Experimentally, TaB2 (P6/mmm) has a formation enthalpy of -51.7 kcal/mol (298 K). Calculations on AlB2-type tantalum diboride (P6/mmm, #191) with MS1 yield a formation energy of -0.6 eV/atom.

With HSE06, we obtain for Ga<sub>4</sub>P<sub>3</sub>N (Pm-3m, #221) (lattice fixed to that of Ga<sub>4</sub>As<sub>3</sub>N) a calculated band gap of 0.0 eV.

With r²SCAN, we obtain for Hf3Zr3Ta2N2 (Fmmm) a density of states within about 0.2 eV of the Fermi level of 0.554 states/eV per atom.

Calculations on HfTiVTe<sub>6</sub> (P3m1, #156) ((0001) in-plane biaxial strain of +0.8%) with r2SCAN+D3(BJ) yield a density of states within about 0.2 eV of the Fermi level of 0.514 states/eV per atom, a spin polarisation near the Fermi level of 45.92 %, a largest spin moment on one atom of 1.740 μB, an energy relative to the unstrained cell of 0.793 meV/atom and a mean in-plane stress, positive in tension of 0.603 GPa.

Calculations on Ni<sub>3</sub>Sb (I4/mmm, #139) with HSE06 yield a calculated band gap of 0.0 eV.

With r²SCAN, we obtain for Mg<sub>3</sub>Zn<sub>3</sub>S<sub>2</sub>Se<sub>4</sub> (P3m1, #156) (external pressure of 2 GPa) a hole mass (harmonic mean over directions) of 0.466 m_e.

With PBEsol+D3, we obtain for Rb3Cl2Br (P-3m1) (remark: doubtful) a hole mass (harmonic mean over directions) of 2.352 m_e.

With r²SCAN, we obtain for B<sub>5</sub>NPSb<sub>3</sub> (Cm, #8) a density of states within about 0.2 eV of the Fermi level of 0.035 states/eV per atom.

With rigid-ion Morse (force field), we obtain for Li2BaSiO4 (I-42m) (remark: without LO-TO splitting) a highest zone-center phonon frequency of 842 cm-1.

With r²SCAN, we obtain for magnesium metasilicate (P2<sub>1</sub>/c, #14) ((100) in-plane biaxial strain of +3%) a longest distance from Si to its first shell of neighbours of 1.674 Å and a strain normal to the (100) plane of -1.298 %.

With PBEsol, we obtain for Re6CoNi (P-6m2) (on the lattice of Cu6CoNi) a density of states within about 0.2 eV of the Fermi level of 0.681 states/eV per atom.

Calculations on NbPt<sub>3</sub> (I4/mmm, #139) (+2.4% biaxial strain parallel to (001), zero out-of-plane strain) with LDA yield a calculated band gap of 0.0 eV.